revTPSS predicts that CrTi3HfC5 [R3m] has a near-Fermi-level density of states (DOS, window half-width ≈ 0.2 eV) of 0.335 states/eV per atom.
DSH predicts that Ga2SeS [Cm] (-3% uniaxial strain along [100], other dimensions held) (remark: doubtful: the step to a band edge, which was taken from another method's bands, may not hold here) has a calculated E_g of 2.01 eV.